Relaxed structures from a DFT study of these cases:
- W on Zn's site with added H near the interface of amorphous Al2O3 on amorphous InGaZn4O7
- W on Zn's site near the interface of amorphous Al2O3 on amorphous InGaZn4O7

They can include metastable forms and reference structures, such as a clean host or a free molecule. Learned potentials proposed many of the starting structures, and made any amorphous part.

A periodic cell (Al52Ga11In11O155WZn43, charge +2), relaxed in r2SCAN:
273
Lattice="11 0 0 0 11 0 0 0 25.5228" pbc="T T T"
Al 3.647 1.398 0.039
Zn 3.585 4.443 0.044
Zn 0.577 1.389 0.191
O 5.548 3.971 0.172
O 8.566 7.768 0.164
Al 10.697 4.617 0.349
Zn 2.249 7.02 0.401
Zn 10.518 7.939 0.427
Zn 5.103 8.672 0.372
Ga 6.663 0.524 0.52
O 7.011 9.752 0.58
In 7.561 5.832 0.656
O 3.225 8.89 0.794
Zn 8.625 2.345 1.412
O 2.989 5.63 1.443
O 6.015 7.217 1.418
O 3.96 1.914 1.701
O 10.428 1.591 1.811
O 6.884 1.391 2.126
O 7.76 4.014 2.06
O 10.847 4.5 2.144
O 0.885 7.634 2.083
In 7.741 8.466 2.114
In 5.711 3.22 2.265
Zn 4.467 6.544 2.37
Zn 1.35 5.723 2.578
O 8.714 6.63 2.577
Zn 2.373 8.923 2.624
Zn 10.68 10.916 2.744
O 9.531 9.375 2.949
Ga 3.049 0.982 3.033
O 1.659 10.71 3.011
Zn 0.32 2.801 3.162
O 4.867 4.895 3.308
Zn 10.47 7.682 3.487
In 8.934 4.838 3.636
O 3.791 7.92 3.622
O 6.943 9.591 3.651
Zn 6.301 0.63 3.838
O 2.144 2.442 3.809
O 4.385 10.996 3.815
O 5.466 2.519 4.375
Zn 5.258 8.968 4.432
O 1.926 5.48 4.451
In 3.415 3.871 4.624
Ga 8.642 10.018 4.598
O 10.172 3.378 4.705
O 10.27 0.178 4.762
Zn 5.729 5.771 4.812
O 0.929 8.408 4.818
O 9.941 6.338 5.055
Zn 2.601 7.307 5.065
Zn 1.054 10.369 5.057
O 7.55 5.029 5.275
O 7.653 0.436 5.351
O 6.332 7.398 5.564
Zn 4.28 0.534 5.69
In 0.346 4.848 5.752
O 8.891 8.661 5.837
Zn 9.393 1.596 5.853
Ga 8.106 6.875 5.913
In 6.418 3.256 6.148
O 4.623 4.679 6.069
O 2.407 0.241 6.154
O 5.027 9.757 6.21
In 10.755 7.979 6.543
O 1.772 3.61 6.673
O 3.237 7.712 6.841
Zn 6.635 10.764 6.89
O 5.387 1.449 7.05
Zn 1.493 1.676 6.96
O 8.148 2.451 7.125
Zn 5.306 8.124 7.213
Zn 2.798 9.607 7.35
O 10.671 1.49 7.542
O 0.501 6.187 7.466
O 0.789 9.413 7.55
O 8.642 6.841 7.756
Zn 4.628 5.12 7.944
O 6.18 4.005 8.204
Zn 2.268 6.839 8.228
O 6.752 9.624 8.448
Zn 4.166 1.182 8.539
Zn 9.648 2.846 8.467
Ga 1.916 3.85 8.529
O 5.573 6.751 8.529
Zn 10.977 10.832 8.51
Zn 6.878 2.251 8.694
O 2.492 2.111 8.831
Zn 7.244 5.593 8.756
O 3.792 10.293 8.905
Zn 10.2 5.738 8.956
O 3.063 5.164 9.084
O 8.757 4.446 9.243
In 8.27 8.408 9.18
O 0.372 4.027 9.49
O 9.463 10.08 9.636
O 5.607 1.371 9.93
O 2.183 7.719 9.899
Zn 5.606 10.195 10.01
O 8.53 1.973 10.059
O 1.097 10.969 10.157
O 10.2 7.076 10.416
Zn 5.478 7.246 10.388
O 7.458 7.044 10.528
In 2.77 9.583 10.633
Ga 8.419 0.266 10.69
In 2.031 1.703 10.904
Ga 8.326 3.665 10.907
Zn 3.393 5.136 11.102
Ga 0.891 7.241 11.07
O 4.679 8.827 11.195
Zn 10.793 10.017 11.218
Ga 5.271 2.522 11.323
O 6.548 3.86 11.279
O 7.058 10.306 11.341
O 3.538 3.196 11.364
Zn 0.283 4.326 11.462
O 3.233 0.248 11.854
O 9.446 4.75 11.877
O 4.83 6.143 11.933
O 1.612 5.761 12.024
Zn 8.795 6.786 11.956
O 0.476 2.484 12.13
O 0.908 8.768 12.091
O 9.513 0.062 12.213
Zn 6.268 5.161 12.729
Zn 4.831 7.919 12.943
Ga 9.985 1.627 13.032
Zn 7.68 9.704 13.044
O 5.374 1.721 13.063
O 8.371 2.506 13.167
Al 3.969 0.567 13.377
O 8.957 8.282 13.508
O 7.827 5.968 13.667
Zn 9.012 4.422 13.786
Al 2.058 6.193 13.793
O 3.116 7.606 13.845
Zn 10.872 8.553 13.776
O 3.013 1.917 14.018
Zn 1.227 2.681 14.096
O 2.784 4.539 14.11
O 6.332 8.479 14.114
W 4.284 3.376 14.286
O 6.325 3.909 14.328
Ga 6.951 1.965 14.363
O 0.5 6.798 14.394
O 4.184 10.134 14.406
O 10.969 1.185 14.465
O 10.688 3.935 14.483
O 7.11 10.925 14.65
Al 7.743 7.399 14.813
O 1.234 9.669 14.793
Al 2.855 8.981 14.926
Al 5.781 9.813 15.33
O 5.192 2.12 15.472
Al 0.275 10.922 15.587
O 4.577 4.646 15.826
O 8.013 1.858 15.95
Al 6.37 4.88 15.878
O 6.54 6.598 15.991
O 9.639 10.202 15.964
O 2.226 6.101 16.133
Al 0.522 6.737 16.146
Al 8.136 0.124 16.151
Al 10.845 3.85 16.192
O 9.03 7.389 16.239
O 1.549 3.225 16.259
Al 2.84 4.434 16.311
O 3.227 8.481 16.585
O 6.741 9.015 16.687
O 5.277 10.923 16.747
O 7.838 4.405 16.757
O 10.585 5.457 16.863
O 0.917 0.517 17.033
Al 4.997 1.608 17.137
O 0.431 8.266 17.079
Al 9.719 8.806 17.07
O 10.028 2.887 17.323
Al 8.153 2.727 17.518
Al 8.889 5.698 17.509
Al 3.403 6.569 17.532
Al 1.63 1.964 17.572
Al 6.433 7.489 17.654
Al 1.99 8.829 17.848
O 7.758 0.067 17.884
O 3.369 1.609 17.877
O 6.215 2.605 18.039
O 3.137 4.755 18.008
Al 6.184 10.226 18.104
O 5.032 6.509 18.249
O 7.751 6.653 18.509
O 2.414 7.35 18.688
O 9.533 9.485 18.696
O 2.311 10.177 18.877
O 1.193 2.954 18.969
O 5.816 8.779 19.009
O 8.809 2.027 19.13
O 9.252 4.697 19.07
Al 10.272 3.172 19.154
Al 8.989 0.244 19.288
Al 3.431 0.49 19.31
O 5.212 0.295 19.36
Al 2.563 4.208 19.601
Al 5.807 3.147 19.675
O 6.487 4.755 19.996
Al 5.222 5.986 19.985
O 4.007 3.089 20.108
O 1.151 5.37 20.061
Al 8.186 5.69 20.111
Al 10.037 8.604 20.112
O 0.761 8.515 20.183
O 10.719 0.346 20.272
Al 1.995 7.053 20.376
O 9.311 7.1 20.436
Al 1.238 10.243 20.459
O 3.615 5.61 20.597
Al 5.017 8.683 20.591
O 7.815 10.834 20.59
O 2.502 0.521 20.826
Al 6.193 0.42 20.959
O 10.567 3.113 20.97
O 3.302 8.395 21.01
O 6.03 2.166 21.135
O 5.862 7.194 21.137
Al 0.577 4.471 21.443
Al 10.786 1.509 21.7
O 9.588 9.262 21.693
O 5.325 10.028 21.651
Al 4.387 2.664 21.851
O 2.2 3.855 22.002
O 8.411 5.594 21.993
O 1.853 6.68 22.153
Al 9.054 7.336 22.187
Al 8.454 10.533 22.264
O 0.986 10.161 22.388
Al 3.32 5.381 22.497
Al 2.399 0.396 22.617
O 9.277 1.184 22.551
O 4.049 1.189 22.765
O 4.749 4.135 22.804
Al 3 8.117 22.781
O 1.12 1.699 22.947
O 6.857 0.389 22.959
O 10.8 4.884 22.986
O 7.652 8 22.971
O 4.243 6.872 23.142
Al 6.004 7.257 23.054
Al 8.964 4.641 23.34
O 10.461 7.541 23.281
O 7.571 3.433 23.395
Al 10.643 9.365 23.389
Al 5.092 10.594 23.397
O 3.289 9.896 23.504
Al 7.924 1.72 23.556
Al 0.842 6.401 23.681
Al 1.69 3.328 23.767
O 8.976 9.994 23.93
Al 6.063 4.272 23.999
O 2.313 5.135 24.083
O 5.778 8.905 24.086
O 6.581 5.93 24.177
O 1.964 7.909 24.244
Al 7.715 8.913 24.555
O 3.081 2.786 24.73
Al 2.14 9.619 25.026
O 5.072 0.447 25.091
O 0.446 3.217 25.112
O 9.088 4.763 25.129
O 0.317 9.579 25.105
O 8.017 1.515 25.277
O 0.36 6.185 25.44
O 2.197 0.377 25.49

A periodic cell (Al52Ga11In11O155WZn43, charge +2), relaxed in r2SCAN:
273
Lattice="11 0 0 0 11 0 0 0 25.5228" pbc="T T T"
O 2.194 0.337 0.039
Zn 3.574 4.405 0.049
Al 3.631 1.372 0.065
Zn 0.556 1.331 0.202
O 5.527 3.906 0.18
O 8.568 7.768 0.194
Al 10.694 4.584 0.355
Zn 2.261 6.975 0.385
Zn 10.527 7.917 0.401
Zn 5.097 8.657 0.391
Ga 6.652 0.517 0.518
O 7.009 9.746 0.603
In 7.566 5.826 0.668
O 3.22 8.853 0.811
Zn 8.628 2.324 1.419
O 6.022 7.206 1.442
O 2.993 5.598 1.453
O 3.948 1.896 1.726
O 10.422 1.557 1.842
O 6.875 1.377 2.135
O 7.759 3.993 2.071
O 0.877 7.6 2.069
In 7.743 8.457 2.137
O 10.848 4.471 2.152
In 5.704 3.196 2.269
Zn 4.47 6.516 2.371
Zn 1.355 5.7 2.582
O 8.722 6.616 2.603
Zn 2.35 8.883 2.638
Zn 10.682 10.899 2.812
Ga 3.033 0.941 3.041
O 9.521 9.359 3.007
O 1.65 10.671 3.058
Zn 0.335 2.776 3.164
O 4.883 4.87 3.32
Zn 10.463 7.645 3.464
In 8.953 4.806 3.637
O 3.786 7.88 3.63
O 6.936 9.554 3.695
Zn 6.312 0.582 3.825
O 2.144 2.404 3.842
O 4.396 10.963 3.8
O 5.417 2.482 4.422
Zn 5.212 8.975 4.434
O 1.94 5.425 4.455
In 3.446 3.83 4.63
O 10.202 3.353 4.726
Ga 8.636 9.981 4.657
O 10.269 0.147 4.829
Zn 5.722 5.777 4.823
O 0.945 8.348 4.781
O 9.95 6.302 5.069
Zn 2.614 7.251 5.076
Zn 1.051 10.298 5.142
O 7.543 5.003 5.249
O 7.63 0.413 5.374
O 6.348 7.386 5.598
Zn 4.296 0.611 5.65
In 0.382 4.802 5.769
Zn 9.377 1.571 5.887
Ga 8.123 6.819 5.902
O 8.896 8.636 5.915
O 2.441 0.275 6.143
O 4.625 4.682 6.089
In 6.416 3.262 6.17
O 4.924 9.752 6.215
In 10.796 7.92 6.517
O 1.83 3.55 6.716
Zn 1.401 1.659 6.818
O 3.244 7.645 6.855
Zn 6.55 10.787 6.88
O 5.355 1.461 7.096
O 8.163 2.477 7.12
Zn 5.304 8.105 7.219
Zn 2.899 9.598 7.297
O 0.571 6.157 7.441
O 0.838 9.445 7.395
O 10.676 1.472 7.585
O 8.67 6.753 7.729
Zn 4.646 5.13 7.966
O 6.206 4.028 8.216
Zn 2.327 6.743 8.257
O 6.646 9.618 8.405
Zn 9.645 2.862 8.504
Zn 10.974 10.756 8.479
Zn 4.142 1.148 8.586
Ga 1.956 3.75 8.574
O 5.553 6.758 8.574
Zn 6.909 2.306 8.735
Zn 7.258 5.58 8.851
Zn 10.21 5.717 8.916
In 8.222 8.428 8.949
O 3.808 10.248 8.931
O 2.536 2.086 9.097
O 3.136 5.004 9.195
O 0.353 4.004 9.392
O 8.769 4.447 9.357
O 9.398 10.042 9.514
O 5.588 1.436 9.955
O 8.494 1.999 10.026
O 2.472 7.475 9.989
Zn 5.616 10.208 10.044
O 1.035 10.687 10.135
O 10.457 7.096 10.278
O 7.522 7.091 10.388
Zn 5.538 7.311 10.429
Ga 8.469 0.277 10.637
In 2.796 9.467 10.635
In 1.8 1.412 10.925
Ga 8.414 3.644 11.076
Ga 1.074 7.138 11.118
Zn 3.469 5.283 11.174
Zn 10.61 9.636 11.191
Zn 0.337 4.356 11.327
O 4.736 8.864 11.306
Ga 5.481 2.472 11.421
O 6.614 3.906 11.398
O 7.052 10.439 11.354
O 3.352 0.272 11.742
Zn 8.937 6.907 11.702
O 9.562 4.895 11.854
O 9.697 0.179 11.999
O 0.44 2.528 11.985
O 3.867 3.314 12.02
O 4.978 6.162 11.977
O 1.17 8.734 12.015
O 1.678 5.641 12.118
O 9.377 8.6 12.623
Zn 6.454 5.278 12.848
Ga 10.012 1.666 12.948
O 8.396 2.526 12.876
Zn 4.797 7.849 13.04
Zn 7.767 9.643 12.972
Al 4.204 0.233 13.246
O 5.472 1.619 13.181
O 8.025 6.235 13.615
Zn 0.013 8.643 13.664
Zn 9.675 5.289 13.78
W 3.719 2.949 13.901
O 3.021 7.52 13.863
Zn 1.212 2.765 13.994
Al 1.958 6.123 14.022
O 6.463 8.376 14.098
Ga 7.094 2.447 14.178
O 3.028 4.645 14.236
O 0.215 6.739 14.19
O 0.072 1.201 14.316
O 3.2 1.221 14.293
O 4.318 9.826 14.298
O 6.301 4.105 14.447
O 10.662 3.882 14.467
O 7.241 10.734 14.581
O 1.284 9.646 14.808
Al 7.715 7.385 14.94
Al 2.88 8.876 14.963
Al 5.877 9.771 15.267
Al 0.381 0.01 15.517
O 7.826 1.94 15.796
O 4.238 2.995 15.81
O 9.227 7.828 15.805
O 1.788 5.978 15.914
Al 8.154 0.226 15.996
Al 6.121 4.981 16.026
Al 0.151 6.804 16.018
O 9.727 10.44 15.958
O 4.457 5.592 16.15
O 1.536 3.29 16.246
Al 10.826 3.887 16.195
Al 2.953 4.5 16.215
O 6.879 6.555 16.219
O 5.323 0.157 16.528
O 3.249 8.374 16.6
O 10.18 5.498 16.691
O 6.526 8.995 16.728
O 0.921 0.594 16.995
Al 4.781 1.766 17.034
O 7.49 4.272 17.004
Al 9.799 9.004 16.993
O 0.409 8.249 17.072
O 9.878 2.941 17.273
Al 1.621 2.033 17.534
Al 7.979 2.6 17.521
Al 3.638 6.503 17.513
O 7.752 0.121 17.743
Al 8.675 5.407 17.657
Al 6.509 7.547 17.842
O 3.285 1.566 17.939
Al 1.987 8.659 17.857
O 3.099 4.739 17.976
Al 6.119 10.319 17.999
O 6.076 2.486 18.055
O 5.123 6.608 18.491
O 7.854 6.659 18.595
O 2.485 7.207 18.656
O 9.48 9.463 18.674
O 2.264 10.077 18.822
O 1.102 2.97 18.93
O 8.756 1.973 19.11
Al 10.212 3.098 19.147
O 5.992 8.887 19.085
O 9.221 4.617 19.185
O 5.136 0.226 19.317
Al 8.955 0.199 19.258
Al 3.364 0.39 19.267
Al 2.519 4.202 19.544
Al 5.733 3.125 19.67
O 3.949 3.112 20.112
O 6.481 4.706 20.051
O 1.145 5.329 20.084
Al 5.229 5.947 20.13
O 0.75 8.448 20.118
Al 10.014 8.535 20.079
O 10.687 0.3 20.245
Al 8.199 5.657 20.216
Al 2.035 6.989 20.358
Al 1.199 10.181 20.412
O 9.372 7.019 20.512
Al 5.058 8.665 20.586
O 7.78 10.829 20.566
O 3.595 5.593 20.652
O 2.462 0.454 20.789
Al 6.138 0.381 20.892
O 10.554 3.048 20.971
O 3.327 8.358 20.994
O 5.954 2.115 21.109
O 5.891 7.189 21.209
Al 0.563 4.407 21.445
Al 10.771 1.446 21.692
O 9.547 9.223 21.663
O 5.306 10.017 21.66
Al 4.321 2.648 21.846
O 2.18 3.803 22.047
O 8.365 5.585 22.065
O 1.842 6.671 22.159
Al 9.05 7.33 22.229
Al 8.421 10.508 22.243
O 0.961 10.106 22.348
O 9.258 1.147 22.54
Al 3.296 5.353 22.526
Al 2.377 0.342 22.582
O 4.001 1.164 22.755
O 4.733 4.103 22.818
Al 2.989 8.093 22.772
O 6.846 0.36 22.983
O 1.099 1.632 22.952
O 10.781 4.855 22.982
O 7.647 7.971 23.031
Al 5.99 7.245 23.108
O 4.227 6.849 23.171
O 10.454 7.533 23.316
O 7.562 3.399 23.41
Al 8.96 4.603 23.365
Al 10.634 9.354 23.384
Al 5.08 10.592 23.395
O 3.263 9.878 23.506
Al 7.918 1.683 23.562
Al 0.831 6.378 23.679
Al 1.666 3.275 23.78
O 8.973 9.978 23.916
Al 6.05 4.236 24.012
O 2.294 5.107 24.104
O 5.762 8.898 24.108
O 6.544 5.9 24.228
O 1.956 7.888 24.253
Al 7.715 8.915 24.578
O 3.05 2.748 24.752
Al 2.139 9.593 25.041
O 5.059 0.44 25.096
O 0.412 3.167 25.116
O 9.079 4.738 25.15
O 0.313 9.58 25.096
O 8.024 1.491 25.289
O 0.353 6.151 25.441

A periodic cell (Al52Ga11In11O155WZn43, charge +3, net moment 1 μB), relaxed in r2SCAN:
273
Lattice="11 0 0 0 11 0 0 0 25.5228" pbc="T T T"
O 2.172 0.342 0.013
Al 3.618 1.366 0.075
Zn 3.559 4.411 0.06
Zn 0.551 1.349 0.225
O 5.531 3.946 0.175
O 8.535 7.732 0.174
Al 10.676 4.583 0.368
Zn 2.216 6.997 0.42
Zn 10.493 7.911 0.418
Zn 5.079 8.656 0.398
Ga 6.639 0.504 0.529
O 6.985 9.73 0.591
In 7.529 5.804 0.655
O 3.202 8.861 0.809
Zn 8.605 2.338 1.412
O 6.011 7.193 1.432
O 2.971 5.603 1.456
O 3.924 1.911 1.732
O 10.404 1.586 1.841
O 6.853 1.396 2.128
O 7.75 4.015 2.08
O 0.875 7.608 2.057
In 7.728 8.453 2.128
O 10.831 4.486 2.167
In 5.692 3.216 2.265
Zn 4.444 6.539 2.366
Zn 1.339 5.708 2.602
O 8.743 6.65 2.629
Zn 2.333 8.909 2.647
Zn 10.685 10.917 2.791
O 9.51 9.391 2.953
Ga 3.02 0.969 3.069
O 1.643 10.698 3.051
Zn 0.319 2.788 3.177
O 4.879 4.897 3.309
Zn 10.445 7.678 3.451
In 8.953 4.831 3.65
O 3.784 7.913 3.625
O 6.923 9.595 3.653
O 4.382 0.002 3.832
Zn 6.287 0.62 3.828
O 2.128 2.43 3.877
O 5.403 2.524 4.421
Zn 5.21 9.02 4.425
O 1.941 5.446 4.471
In 3.455 3.861 4.62
Ga 8.618 10.028 4.6
O 10.198 3.371 4.744
O 0.928 8.359 4.748
O 10.254 0.181 4.794
Zn 5.714 5.818 4.803
O 9.957 6.301 5.101
Zn 2.603 7.29 5.067
Zn 1.012 10.307 5.167
O 7.621 0.457 5.347
O 7.535 5.055 5.255
O 6.327 7.428 5.575
Zn 4.289 0.632 5.696
Zn 9.355 1.612 5.839
In 0.391 4.822 5.792
O 8.892 8.666 5.82
Ga 8.105 6.885 5.885
O 2.426 0.303 6.149
O 4.613 4.735 6.085
In 6.397 3.319 6.16
O 4.992 9.809 6.211
In 10.764 7.926 6.487
Zn 1.379 1.712 6.749
O 1.812 3.588 6.79
O 3.231 7.736 6.839
Zn 6.567 10.863 6.891
O 5.323 1.537 7.137
O 8.131 2.498 7.093
Zn 5.267 8.157 7.179
O 0.773 9.506 7.297
Zn 2.838 9.661 7.352
O 0.598 6.206 7.459
O 10.666 1.523 7.553
O 8.692 6.905 7.721
Zn 4.651 5.17 7.967
O 6.225 4.095 8.214
Zn 2.361 6.789 8.243
Zn 9.618 2.923 8.413
Zn 10.933 10.791 8.427
O 5.583 6.833 8.536
O 6.714 9.787 8.475
Zn 4.072 1.228 8.635
Zn 6.856 2.314 8.689
Ga 1.945 3.758 8.655
Zn 7.277 5.692 8.759
Zn 10.286 5.796 8.918
O 3.853 10.32 8.899
In 8.259 8.56 8.981
O 8.812 4.579 9.222
O 3.135 5.066 9.191
O 2.499 2.135 9.277
O 0.351 4.035 9.491
O 9.446 10.142 9.61
O 2.552 7.636 9.932
O 5.571 1.5 9.983
O 8.49 2.123 9.971
O 1.095 10.625 9.997
Zn 5.78 10.414 10.114
O 10.506 7.11 10.345
Zn 5.558 7.473 10.347
O 7.562 7.209 10.422
In 2.888 9.625 10.634
Ga 8.677 0.486 10.772
Ga 8.445 3.787 10.886
In 1.437 1.393 10.966
Ga 1.174 7.265 11.048
Zn 3.564 5.298 11.138
Zn 10.697 9.767 11.235
O 6.689 4.019 11.291
O 4.847 9.059 11.284
Ga 5.529 2.601 11.409
Zn 0.392 4.469 11.399
O 7.255 10.624 11.454
Zn 9.001 7.04 11.717
O 10.233 0.692 11.753
O 3.029 0.361 11.931
O 9.544 4.883 11.889
O 5.021 6.325 11.889
O 1.777 5.778 12.059
O 1.232 8.79 12.055
O 4.086 3.602 12.179
O 0.727 2.794 12.3
O 9.455 8.782 12.649
Zn 6.565 5.45 12.652
Zn 4.801 7.984 12.941
O 5.418 1.627 13.047
O 8.267 2.232 12.982
Zn 7.706 9.601 12.98
Ga 10.071 1.995 13.169
Al 3.943 0.521 13.375
O 8.023 6.375 13.649
Zn 0.093 8.579 13.667
Zn 9.554 5.257 13.835
Al 2.082 6.118 13.866
O 3.149 7.528 13.921
Zn 1.458 2.626 14.144
W 4.436 3.308 14.082
O 6.404 8.489 14.08
O 6.2 4.229 14.17
O 2.724 4.45 14.244
Ga 7.081 1.775 14.303
O 0.354 6.646 14.287
O 0.125 1.153 14.387
O 3.2 1.792 14.368
O 10.38 3.688 14.427
O 4.216 10.048 14.37
O 7.184 10.829 14.67
O 1.291 9.598 14.853
Al 2.908 8.915 14.985
Al 7.491 7.394 15.06
Al 5.797 9.809 15.314
O 5.53 2.198 15.395
Al 0.332 10.92 15.557
O 8.138 1.804 15.913
O 4.478 4.286 15.941
Al 6.228 4.72 15.914
O 9.71 10.22 15.947
O 8.99 7.572 16.035
Al 8.209 0.093 16.143
Al 10.711 3.722 16.121
O 2.102 6.125 16.052
O 6.368 6.45 16.051
Al 0.375 6.708 16.088
O 1.45 3.212 16.215
Al 2.731 4.449 16.214
O 3.228 8.406 16.648
O 6.614 8.868 16.642
O 10.382 5.396 16.691
O 5.283 10.927 16.692
O 7.708 4.273 16.798
O 0.914 0.519 17.022
Al 5.009 1.635 17.015
Al 9.713 8.82 17.043
O 0.384 8.195 17.065
O 9.968 2.878 17.374
Al 1.637 1.961 17.543
Al 8.098 2.6 17.53
Al 3.333 6.549 17.545
Al 8.806 5.434 17.608
Al 6.347 7.409 17.725
O 3.386 1.597 17.799
O 7.736 10.964 17.84
O 2.974 4.776 17.941
Al 1.931 8.771 17.872
O 6.207 2.498 18.053
Al 6.126 10.188 18.088
O 4.952 6.442 18.307
O 7.747 6.572 18.451
O 2.336 7.298 18.704
O 9.515 9.438 18.688
O 2.271 10.15 18.849
O 1.176 2.904 18.956
O 5.805 8.725 19.007
O 8.77 1.933 19.133
Al 10.249 3.069 19.19
O 9.219 4.608 19.153
Al 8.958 0.164 19.304
Al 3.401 0.47 19.268
O 5.167 0.209 19.355
Al 2.509 4.187 19.559
Al 5.771 3.091 19.666
O 6.454 4.706 19.997
Al 5.165 5.919 20.032
O 3.967 3.072 20.064
O 1.097 5.312 20.083
Al 10.001 8.556 20.113
Al 8.143 5.64 20.166
O 0.725 8.477 20.175
O 10.682 0.295 20.264
Al 1.953 7.001 20.397
O 9.232 7.072 20.436
Al 1.208 10.209 20.445
O 3.55 5.564 20.601
Al 4.985 8.637 20.595
O 7.764 10.77 20.586
O 2.475 0.493 20.799
Al 6.143 0.368 20.964
O 10.563 3.027 20.984
O 3.268 8.349 21.009
O 5.965 2.114 21.121
O 5.834 7.143 21.139
Al 0.563 4.391 21.466
Al 10.767 1.425 21.728
O 9.554 9.22 21.691
O 5.292 9.973 21.666
Al 4.314 2.64 21.835
O 2.194 3.787 22.026
O 8.388 5.556 22.018
O 1.819 6.638 22.167
Al 9.018 7.307 22.2
Al 8.405 10.478 22.269
O 0.948 10.14 22.365
O 9.239 1.125 22.548
Al 3.284 5.338 22.517
Al 2.377 0.357 22.602
O 4.016 1.153 22.751
O 4.726 4.103 22.788
Al 2.969 8.081 22.79
O 6.82 0.351 22.962
O 1.097 1.647 22.97
O 10.775 4.826 22.995
O 7.613 7.973 22.976
O 4.212 6.835 23.141
Al 5.97 7.226 23.072
O 10.434 7.503 23.28
O 7.547 3.39 23.395
Al 8.945 4.594 23.361
Al 10.615 9.333 23.387
Al 5.057 10.563 23.41
O 3.249 9.868 23.508
Al 7.897 1.675 23.561
Al 0.813 6.361 23.692
Al 1.67 3.277 23.796
O 8.944 9.951 23.932
Al 6.036 4.232 23.994
O 2.284 5.093 24.095
O 5.743 8.87 24.103
O 6.553 5.892 24.176
O 1.938 7.874 24.254
Al 7.681 8.881 24.569
O 3.071 2.748 24.744
Al 2.115 9.59 25.043
O 5.041 0.422 25.104
O 0.428 3.179 25.138
O 9.062 4.719 25.149
O 0.291 9.553 25.093
O 7.998 1.484 25.285
O 0.327 6.149 25.442
